Relaxed structures from a DFT study of these cases:
- an O vacancy with added H near the interface of Al2O3 on In-terminated InAs(001)
- an O vacancy near the interface of Al2O3 on In-terminated InAs(001)

They can include metastable forms and reference structures, such as a clean host or a free molecule. Learned potentials proposed many of the starting structures, and made any amorphous part.

A periodic cell (Al62As40H3In48O103, charge +1), relaxed in r2SCAN:
256
Lattice="12.2171 0 0 0 12.2171 0 -0.1269 -0.2775 28.9809" pbc="T T T"
In 3.252 5.447 0.033
O 10.138 10.061 0.029
In 2.677 0.206 0.349
In 8.958 6.137 0.531
In 6.294 8.744 0.515
In 11.935 9.059 0.545
In 6.142 2.997 0.622
In 9.199 11.87 0.638
As 1.399 4.143 1.459
As 4.464 7.278 1.647
As 1.501 10.556 1.779
As 10.745 1.308 1.917
As 4.439 1.443 1.875
As 7.429 10.563 2.011
As 7.603 4.539 2.094
As 10.666 7.36 2.059
In 3.033 8.915 3.208
In 0.097 5.745 3.251
In 2.888 2.946 3.35
In 9.175 2.887 3.389
In 9.082 8.972 3.401
In 0.053 12.006 3.449
In 5.949 5.974 3.475
In 5.921 12.095 3.463
As 1.565 7.354 4.784
As 1.545 1.323 4.949
As 7.62 1.322 4.873
As 4.492 4.345 4.925
As 10.765 4.333 4.893
As 7.588 7.432 4.937
As 4.497 10.396 4.873
As 10.692 10.447 4.892
In 6.085 2.81 6.421
In 9.162 5.844 6.378
In 3.034 5.9 6.443
In 0.012 8.849 6.351
In 6.082 8.942 6.44
In 3.041 11.943 6.436
In 9.14 11.966 6.39
In -0.024 2.785 6.465
As 10.664 1.235 7.942
As 1.552 4.3 7.93
As 7.66 4.294 7.935
As 10.738 7.308 7.916
As 1.522 10.379 7.922
As 7.646 10.43 7.94
As 4.623 1.209 7.95
As 4.639 7.343 7.958
In 3.075 2.755 9.431
In 9.18 8.837 9.392
In 3.135 8.906 9.423
In -0.003 11.922 9.436
In 9.149 2.736 9.491
In 0.017 5.751 9.479
In 6.121 5.761 9.505
In 6.166 11.928 9.523
As 1.681 7.263 10.872
As 10.685 10.372 10.921
As 1.517 1.254 10.957
As 10.793 4.13 11.012
As 4.621 4.166 11.02
As 7.737 7.263 10.958
As 4.63 10.385 11.028
As 7.678 1.214 11.088
In 0.123 8.823 12.232
In 3.024 5.657 12.502
In 9.274 5.683 12.453
In 6.191 8.758 12.464
In 3.132 12.062 12.457
In 9.24 11.864 12.562
In 6.007 2.568 12.659
In 0.068 2.653 12.702
As 11.034 7.186 13.742
As 1.518 10.427 13.806
As 7.735 4.119 13.961
As 4.802 7.011 13.956
As 7.622 10.349 14.028
As 10.916 0.89 14.246
As 1.681 4.146 14.215
As 4.391 1.218 14.293
In 3.377 8.991 14.735
H 8.321 7.114 14.963
In 9.446 8.764 14.99
In 8.979 2.249 15.292
In 0.131 5.761 15.54
In 6.924 6.038 15.56
In 5.925 11.73 15.611
In 0.152 11.318 15.86
O 7.312 1.123 15.961
In 3.776 3.482 15.958
O 11.014 9.738 16.195
O 4.624 9.86 16.159
O 6.652 7.8 16.724
O 10.918 5.297 16.86
O 1.353 6.911 16.977
Al 5.139 8.535 17.201
O 1.256 0.243 17.295
O 8.905 2.668 17.326
O 9.441 7.81 17.382
O 8.532 10.007 17.433
O 2.308 2.809 17.503
O 8.006 5.314 17.529
O 1.331 9.883 17.455
Al 9.634 6.073 17.627
O 4.25 7.084 17.604
Al 7.188 1.329 17.701
O 11.408 1.877 17.788
Al 7.796 8.458 17.833
Al 10.406 9.365 17.785
O 5.973 0.021 17.887
Al 0.87 1.827 17.981
Al 2.725 6.425 17.998
Al 0.969 8.315 18.021
Al 8.148 3.791 18.402
Al 1.813 11.246 18.431
H 5.241 5.192 18.489
O 5.862 9.524 18.532
O 8.542 0.627 18.621
O 6.63 2.821 18.617
Al 9.944 1.856 18.683
Al 8.691 11.158 18.708
O 10.451 10.868 18.812
O 11.644 8.492 18.868
Al 5.105 11.128 18.898
O 3.426 11.226 18.929
Al 2.742 3.245 19.144
O 2.502 5.045 19.163
O 2.216 7.73 19.2
O 5.572 5.12 19.404
O 9.725 5.972 19.393
O 7.506 7.707 19.443
O 1.423 2.231 19.752
O 9.065 3.13 19.797
O 0.784 11.618 19.937
Al 6.231 6.628 20.04
O 8.014 10.239 20.004
O 4.152 2.741 20.143
Al 5.807 3.392 20.062
Al 11.209 11.629 20.192
O 10.587 1.047 20.311
O 11.428 3.555 20.268
O 0.055 6.292 20.318
Al 6.5 9.244 20.315
Al 10.92 5.154 20.392
O 5.116 7.913 20.393
Al 3.374 8.049 20.487
Al 11.516 7.956 20.579
Al 1.675 5.676 20.654
O 5.508 10.789 20.723
Al 8.884 6.744 20.798
O 9.783 8.245 21.017
Al 0.486 2.834 21.229
Al 10.003 2.482 21.281
O 7.307 6.158 21.325
O 2.897 9.523 21.267
Al 1.552 -0.005 21.451
O 2.918 6.641 21.462
Al 8.894 9.821 21.502
O 10.579 10.623 21.545
O 3.31 0.122 21.594
O 5.89 1.186 21.617
O 6.66 3.663 21.558
Al 4.149 1.705 21.683
O 1.508 4.263 21.713
O 9.991 5.644 21.81
Al 4.06 10.702 21.925
O 0.246 8.373 21.955
O 7.279 8.891 22.007
O 0.953 1.414 22.216
O 8.247 11.295 22.338
Al 6.567 11.85 22.259
O 8.755 1.829 22.402
Al 1.611 9.422 22.538
O 0.812 11.01 22.505
Al 7.032 2.268 22.616
O 11.225 2.858 22.592
Al 6.969 5.234 22.795
O 5.136 5.251 22.925
O 3.785 2.743 22.987
Al 3.879 6.511 22.951
Al 11.393 10.844 23.129
O 4.733 7.992 23.156
O 5.341 11.007 23.156
O -0.028 5.741 23.448
Al 6.434 8.225 23.447
Al 8.951 0.304 23.481
O 8.437 4.509 23.522
Al 1.317 4.657 23.469
O 10.818 0.281 23.561
Al 10.266 5.293 23.589
O 2.999 10.463 23.618
Al -0.096 1.672 23.67
O 7.104 0.694 23.768
Al -0.051 7.58 23.812
O 1.757 8.292 23.846
Al 4.72 3.828 23.922
O 7.091 6.674 24.039
O 6.329 3.009 24.148
O 2.722 5.641 24.051
O 11.485 9.443 24.191
O 10.338 6.959 24.292
O 0.93 3.211 24.36
Al 4.255 11.37 24.463
O 4.478 0.76 25.038
O 6.516 9.143 25.011
O 8.88 11.403 24.953
Al 8.31 3.717 25.111
Al 2.659 9.239 25.078
O 0.666 0.923 25.256
Al 6.454 1.356 25.338
O 10.069 4.218 25.257
O 4.489 4.641 25.538
Al 7.458 10.516 25.58
Al 3.335 6.012 25.731
O 0.31 7.576 25.679
Al 7.272 6.482 25.839
O 3.549 7.804 25.78
O 4.19 10.22 25.806
O 8.154 2.077 25.855
Al 1.267 2.505 25.932
Al 11.972 9.338 25.936
Al 10.413 7.007 26.043
O 1.424 10.186 26.032
O 7.233 4.696 26.169
O 6.419 11.805 26.216
Al 5.164 8.502 26.252
O 11.375 10.993 26.406
Al 0.689 11.821 26.448
O 8.715 7.191 26.507
Al 9.692 11.24 26.549
Al 4.068 1.471 26.614
O 5.614 2.329 26.664
O 2.764 2.506 26.711
O 5.824 6.95 26.66
Al 5.635 4.12 26.781
Al 10.86 4.088 26.834
O 11.354 5.773 27.029
O 10.706 8.524 26.951
O 8.418 10.033 26.959
O 0.13 3.171 27.057
O 2.236 5.684 27.058
Al 5.089 11.06 27.144
Al 0.714 6.646 27.163
Al 8.691 1.835 27.584
O 4.009 0.061 27.726
O 9.507 0.28 27.7
Al 9.093 8.642 27.813
O 5.484 9.486 27.769
O 9.997 2.97 27.902
O 0.967 0.419 28.006
H 9.064 5.113 28
O 4.992 4.279 28.409
O 0.934 7.656 28.507
O 7.482 1.585 28.78
In 11.891 2.09 28.842
O 8.028 7.766 28.963

A periodic cell (Al62As40H3In48O103, charge +1), relaxed in r2SCAN:
256
Lattice="12.2171 0 0 0 12.2171 0 -0.1269 -0.2775 28.9809" pbc="T T T"
In 3.259 5.444 0.029
O 10.141 10.058 0.03
In 2.68 0.197 0.348
In 8.964 6.124 0.53
In 6.299 8.731 0.512
In 11.938 9.054 0.536
In 6.151 2.986 0.617
In 9.202 11.869 0.64
As 1.407 4.141 1.454
As 4.469 7.272 1.648
As 1.505 10.548 1.777
As 10.757 1.307 1.912
As 4.444 1.438 1.872
As 7.432 10.558 2.007
As 7.607 4.531 2.095
As 10.672 7.355 2.055
In 0.109 5.747 3.243
In 3.044 8.915 3.204
In 2.9 2.949 3.342
In 9.19 2.887 3.382
In 9.091 8.974 3.391
In 0.062 12.007 3.443
In 5.959 5.973 3.473
In 5.932 12.096 3.457
As 1.576 7.356 4.78
As 1.555 1.328 4.941
As 7.631 1.325 4.869
As 4.5 4.347 4.925
As 10.777 4.337 4.887
As 7.598 7.436 4.931
As 4.507 10.4 4.869
As 10.701 10.449 4.887
In 0.027 8.857 6.343
In 6.101 2.818 6.416
In 3.045 5.907 6.44
In 9.176 5.853 6.368
In 6.097 8.949 6.433
In 3.054 11.952 6.425
In 9.153 11.972 6.383
In -0.009 2.793 6.457
As 4.636 1.218 7.943
As 10.681 1.244 7.933
As 1.563 4.307 7.931
As 7.678 4.305 7.93
As 10.75 7.319 7.907
As 1.534 10.394 7.913
As 7.662 10.436 7.936
As 4.65 7.356 7.953
In 3.09 2.761 9.426
In 3.151 8.929 9.412
In 9.204 8.851 9.39
In 0.011 11.936 9.43
In 9.178 2.754 9.48
In 0.024 5.763 9.471
In 6.14 5.78 9.493
In 6.178 11.938 9.509
As 1.676 7.3 10.853
As 7.758 7.279 10.948
As 10.706 10.392 10.924
As 1.53 1.262 10.96
As 10.813 4.144 11.019
As 4.635 4.185 11.004
As 4.644 10.404 11.025
As 7.716 1.212 11.063
In 0.14 8.854 12.25
In 3.031 5.705 12.457
In 9.284 5.699 12.451
In 6.225 8.791 12.451
In 3.139 12.066 12.46
In 6.06 2.582 12.603
In 9.27 11.881 12.572
In 0.098 2.671 12.709
As 11.036 7.209 13.74
As 1.559 10.421 13.846
As 4.843 7.024 13.908
As 7.752 4.134 13.962
As 7.647 10.377 14.03
As 1.714 4.193 14.21
As 10.925 0.927 14.269
As 4.426 1.253 14.258
In 3.395 8.943 14.788
H 8.297 7.126 14.965
In 9.434 8.76 15.011
In 8.977 2.276 15.334
In 0.128 5.793 15.533
In 4.155 3.802 15.573
In 6.918 6.025 15.609
In 5.939 11.761 15.607
In 0.138 11.325 15.854
O 7.299 1.158 15.986
O 4.695 9.946 16.087
O 11.017 9.746 16.207
O 6.64 7.8 16.746
O 10.91 5.247 16.819
O 1.29 6.894 17.012
H 2.89 1.919 17.097
Al 5.157 8.628 17.166
O 1.267 0.263 17.319
O 4.056 7.311 17.322
O 8.872 2.696 17.363
O 9.469 7.787 17.369
O 8.54 9.972 17.45
O 2.42 2.654 17.519
O 8.014 5.319 17.498
O 1.337 9.877 17.492
Al 9.65 6.042 17.609
Al 7.153 1.354 17.735
O 11.348 1.855 17.799
Al 7.821 8.409 17.843
Al 10.41 9.366 17.798
O 5.939 0.048 17.89
Al 2.74 6.448 17.96
Al 0.775 1.766 18.094
Al 0.968 8.304 18.054
Al 8.082 3.819 18.434
O 5.844 9.56 18.529
Al 1.809 11.241 18.456
O 8.514 0.617 18.621
O 6.594 2.825 18.647
Al 9.882 1.866 18.71
Al 8.677 11.148 18.71
O 10.445 10.879 18.815
O 11.642 8.506 18.89
Al 5.104 11.154 18.931
O 3.423 11.295 18.933
O 2.454 5.014 19.073
Al 2.787 3.258 19.209
O 2.216 7.676 19.23
O 5.471 5.139 19.436
O 9.708 5.958 19.379
O 7.497 7.689 19.448
O 1.39 2.307 19.722
O 9.026 3.136 19.823
O 0.772 11.664 19.941
Al 6.186 6.553 20.005
O 8 10.235 20.008
Al 5.755 3.55 20.052
O 4.151 2.711 20.173
Al 11.186 11.636 20.207
O 10.56 1.052 20.321
O 11.397 3.555 20.267
O 0.036 6.29 20.307
Al 6.488 9.213 20.305
Al 10.896 5.158 20.396
O 5.113 7.912 20.351
Al 3.386 8.03 20.508
Al 1.671 5.694 20.601
Al 11.497 7.95 20.593
O 5.498 10.771 20.737
Al 8.847 6.753 20.774
O 9.768 8.243 21.006
Al 0.454 2.859 21.244
Al 9.976 2.489 21.297
O 7.292 6.179 21.336
O 2.885 9.514 21.262
Al 1.557 -0.019 21.477
O 2.92 6.61 21.457
Al 8.88 9.811 21.503
O 10.578 10.613 21.548
O 3.31 0.107 21.616
O 6.642 3.641 21.584
O 5.894 1.138 21.656
Al 4.18 1.683 21.703
O 1.504 4.277 21.68
O 9.975 5.66 21.806
Al 4.062 10.68 21.939
O 0.238 8.361 21.962
O 7.272 8.893 22.009
O 0.945 1.419 22.189
O 8.258 11.285 22.349
Al 6.572 11.817 22.288
O 8.753 1.822 22.43
Al 1.606 9.406 22.542
O 0.806 10.997 22.511
Al 7.022 2.245 22.616
O 11.223 2.858 22.591
Al 6.966 5.215 22.771
Al 3.887 6.482 22.943
O 3.792 2.72 23.004
O 5.138 5.23 22.955
O 4.728 7.976 23.125
Al 11.385 10.832 23.136
O 5.343 10.972 23.175
O -0.038 5.731 23.443
Al 6.431 8.205 23.439
Al 8.951 0.294 23.497
O 8.437 4.507 23.521
Al 1.318 4.66 23.45
O 10.823 0.275 23.562
Al 10.245 5.296 23.585
O 2.997 10.447 23.622
Al -0.094 1.665 23.664
O 7.112 0.663 23.793
Al -0.056 7.567 23.816
Al 4.734 3.803 23.935
O 1.751 8.28 23.851
O 2.718 5.633 24.049
O 7.086 6.662 24.045
O 6.342 2.979 24.171
O 11.483 9.433 24.196
O 0.941 3.204 24.337
O 10.337 6.956 24.299
Al 4.254 11.355 24.472
O 4.482 0.743 25.049
O 6.513 9.127 25.012
O 8.892 11.38 24.96
Al 8.3 3.702 25.104
Al 2.66 9.223 25.08
O 0.675 0.915 25.245
O 10.061 4.21 25.257
Al 6.463 1.341 25.351
O 4.484 4.62 25.548
Al 7.46 10.5 25.581
Al 3.335 5.996 25.725
O 0.31 7.565 25.683
Al 7.272 6.47 25.839
O 3.558 7.787 25.772
O 4.187 10.206 25.814
O 8.162 2.065 25.866
Al 1.277 2.501 25.914
Al 11.975 9.327 25.938
Al 10.414 6.996 26.049
O 1.427 10.174 26.032
O 7.233 4.683 26.172
O 6.425 11.788 26.229
Al 5.169 8.486 26.254
O 11.38 10.983 26.408
Al 0.693 11.813 26.442
O 8.716 7.178 26.516
Al 4.072 1.458 26.622
Al 9.695 11.221 26.558
O 5.619 2.314 26.683
O 2.765 2.491 26.712
O 5.83 6.938 26.675
Al 5.637 4.109 26.786
Al 10.862 4.077 26.826
O 0.135 3.162 27.038
O 11.355 5.762 27.034
O 10.709 8.514 26.958
O 8.416 10.018 26.965
O 2.239 5.674 27.058
Al 5.09 11.045 27.148
Al 0.716 6.633 27.165
Al 8.702 1.826 27.588
O 4.012 0.048 27.734
O 9.516 0.268 27.703
Al 9.094 8.63 27.817
O 5.482 9.471 27.774
O 10.011 2.959 27.906
O 0.97 0.409 28.002
H 9.061 5.094 28.002
O 4.998 4.271 28.416
O 0.939 7.642 28.511
O 7.502 1.574 28.795
In 11.903 2.083 28.828
O 8.037 7.757 28.975

A periodic cell (Al62As40H3In48O103, charge +1), relaxed in r2SCAN:
256
Lattice="12.2171 0 0 0 12.2171 0 -0.1269 -0.2775 28.9809" pbc="T T T"
In 3.278 5.457 0.024
In 2.662 0.188 0.334
In 6.313 8.736 0.52
In 11.945 9.063 0.543
In 6.159 3.008 0.622
In 8.959 6.119 0.576
In 9.231 11.83 0.649
As 1.375 4.197 1.436
As 4.442 7.321 1.658
As 1.463 10.592 1.808
As 10.736 1.354 1.884
As 4.407 1.486 1.857
As 7.413 10.591 2.007
As 7.554 4.576 2.14
As 10.637 7.421 2.087
In 3.016 8.975 3.24
In 2.863 3.013 3.334
In 0.084 5.814 3.265
In 9.165 2.934 3.397
In 9.057 9.037 3.445
In 5.912 6.039 3.508
In 0.018 12.085 3.464
In 5.906 12.158 3.454
As 1.511 7.451 4.82
As 7.57 1.413 4.892
As 4.415 4.444 4.949
As 10.72 4.431 4.907
As 4.455 10.504 4.894
As 10.633 10.562 4.926
As 1.494 1.433 4.958
As 7.526 7.534 4.97
In 6.026 2.926 6.433
In 9.123 5.968 6.4
In 12.165 8.969 6.387
In 9.086 12.089 6.443
In 12.162 2.917 6.493
In 2.991 6.027 6.491
In 6.03 9.063 6.482
In 2.994 12.073 6.454
As 7.564 4.467 7.941
As 1.452 10.527 7.936
As 4.535 1.375 7.987
As 10.601 1.404 7.977
As 1.481 4.461 7.986
As 4.555 7.515 8.023
As 10.634 7.479 7.97
As 7.561 10.58 7.996
In 3.016 2.943 9.502
In 9.066 2.942 9.488
In 12.173 5.959 9.516
In 9.074 9.007 9.493
In 3.041 9.095 9.496
In 12.151 12.079 9.454
In 6.072 5.954 9.557
In 6.05 12.083 9.562
As 1.467 1.394 10.992
As 10.649 4.396 11.021
As 1.571 7.484 10.958
As 10.609 10.578 10.968
As 7.56 1.437 11.061
As 4.54 4.407 11.093
As 7.575 7.499 11.093
As 4.487 10.621 11.123
In 0.084 9.111 12.349
In 9.098 -0.118 12.525
In 9.231 6 12.546
In 12.137 2.833 12.571
In 2.984 5.948 12.598
In 5.916 8.944 12.615
In 3.021 0.055 12.655
In 5.976 2.822 12.683
As 10.888 7.589 13.872
As 7.68 4.374 14.001
As 7.459 10.629 13.983
As 1.322 10.764 13.992
As 1.496 4.3 14.074
As 10.665 1.247 14.199
As 4.503 7.375 14.249
As 4.445 1.486 14.421
H 8.289 7.391 15.093
In 9.224 9.167 15.187
In 0.045 5.955 15.42
In 2.949 9.348 15.35
In 8.924 2.65 15.523
In 6.854 6.248 15.601
In 3.424 3.622 15.847
In 5.999 11.946 15.785
In 11.942 11.857 15.906
O 7.337 1.448 16.229
O 11.013 9.968 16.271
O 4.646 10.086 16.34
O 10.813 5.617 16.744
O 6.638 7.926 16.817
O 1.493 6.634 16.933
O 1.447 -0.06 17.181
Al 5.103 8.624 17.247
O 8.246 10.254 17.211
O 7.922 5.373 17.418
O 1.841 9.445 17.436
O 2.394 2.573 17.471
O 9.416 3.021 17.535
Al 3.041 5.901 17.477
Al 9.483 6.249 17.543
O 9.402 8.033 17.62
O 11.59 1.331 17.684
O 4.12 7.251 17.697
Al 10.686 9.284 17.837
Al 7.267 1.417 17.965
Al 1.08 1.479 17.977
Al 7.702 8.726 17.973
O 6.073 0.117 18.121
Al 1.231 7.957 18.074
Al 1.96 10.959 18.338
O 8.747 0.727 18.64
Al 8.439 4.032 18.581
O 5.908 9.531 18.6
Al 8.722 11.213 18.582
Al 10.336 2 18.75
O 6.93 2.981 18.795
O 11.875 8.393 18.814
O 10.434 10.749 18.796
O 2.738 4.848 19.049
Al 5.175 11.131 18.995
O 3.495 11.217 18.998
Al 2.853 3.036 19.109
O 9.513 5.619 19.264
O 7.481 7.64 19.445
H 4.381 5.12 19.488
O 2.065 7.352 19.476
O 5.359 5.071 19.639
O 1.626 1.882 19.719
O 11.731 3.366 19.664
O 8.08 10.111 19.847
O 0.829 11.418 19.788
Al 6.217 6.559 20.02
O 4.283 2.583 20.098
O 9.335 3.196 20.053
Al 5.877 3.395 20.138
Al 11.271 11.492 20.136
Al 10.823 4.762 20.24
O -0.077 6.029 20.176
O 10.739 0.952 20.335
Al 1.701 5.676 20.396
O 5.132 7.858 20.41
Al 6.51 9.148 20.351
Al 11.589 7.72 20.497
Al 3.389 7.852 20.507
Al 8.907 6.594 20.735
O 9.843 8.088 20.848
O 5.578 10.71 20.79
Al 0.512 2.7 20.999
O 2.936 9.375 21.235
Al 1.609 -0.086 21.279
O 7.328 6.02 21.268
Al 9.931 2.177 21.394
Al 8.951 9.705 21.388
O 1.482 4.178 21.494
O 3.017 6.399 21.456
O 10.607 10.505 21.48
O 3.351 0.002 21.588
O 6.718 3.53 21.645
O 5.926 1.048 21.657
Al 4.196 1.579 21.659
O 10.021 5.485 21.698
O 0.269 8.193 21.892
Al 4.063 10.566 21.948
O 7.35 8.794 21.979
O 0.958 1.306 22.082
O 11.28 2.825 22.33
O 0.84 10.914 22.349
O 8.278 11.18 22.273
Al 6.573 11.694 22.275
O 8.735 1.668 22.523
Al 1.602 9.304 22.458
Al 7.007 2.113 22.685
Al 7.013 5.129 22.774
O 3.802 2.656 22.927
Al 3.937 6.367 22.943
O 5.201 5.126 22.968
Al 11.44 10.781 23.044
O 4.78 7.865 23.14
O 5.349 10.859 23.184
Al 1.344 4.556 23.273
O -0.011 5.632 23.383
Al 6.477 8.134 23.431
Al 8.946 0.122 23.522
O 10.835 0.216 23.468
Al -0.037 1.6 23.538
O 8.468 4.405 23.508
Al 10.298 5.211 23.5
O 2.994 10.37 23.588
Al -0.022 7.471 23.742
O 7.103 0.506 23.817
O 1.766 8.196 23.79
Al 4.726 3.705 23.925
O 2.731 5.5 24.004
O 7.158 6.59 24.002
O 11.532 9.386 24.102
O 6.305 2.84 24.189
O 0.927 3.113 24.204
O 10.354 6.876 24.212
Al 4.242 11.279 24.454
O 4.485 0.662 25.036
Al 2.658 9.142 25.03
O 6.53 9.053 24.997
O 8.917 11.254 24.974
Al 8.365 3.627 25.104
O 0.69 0.848 25.158
O 10.128 4.115 25.188
Al 6.462 1.254 25.364
O 4.487 4.542 25.53
O 0.296 7.511 25.624
Al 7.448 10.434 25.588
Al 3.312 5.903 25.69
O 3.549 7.7 25.73
O 8.175 1.989 25.846
Al 1.283 2.44 25.805
Al 7.292 6.388 25.806
O 4.183 10.123 25.788
Al 11.977 9.29 25.856
Al 10.429 6.953 25.968
O 1.43 10.119 25.971
O 7.257 4.6 26.14
Al 5.162 8.401 26.222
O 6.417 11.718 26.249
O 11.388 10.947 26.351
Al 0.703 11.768 26.384
O 8.738 7.08 26.49
Al 4.069 1.388 26.602
O 2.772 2.434 26.597
O 5.841 6.856 26.615
Al 9.703 11.094 26.61
O 5.616 2.241 26.692
Al 5.648 4.041 26.764
Al 10.916 4.027 26.76
O 10.667 8.505 26.829
O 0.188 3.127 26.963
O 2.23 5.645 27.048
O 11.353 5.724 26.983
O 8.363 9.943 26.986
Al 0.707 6.607 27.127
Al 5.064 10.964 27.134
Al 8.722 1.778 27.57
O 3.991 -0.023 27.717
O 9.48 0.194 27.696
O 10.057 2.9 27.823
Al 9.091 8.551 27.768
O 5.456 9.386 27.751
O 0.971 0.377 27.947
H 9.122 5.025 28.094
O 4.999 4.256 28.388
O 0.89 7.66 28.447
O 7.532 1.638 28.798
In 11.936 2.071 28.777
O 10.043 9.771 28.908
O 8.031 7.727 28.951
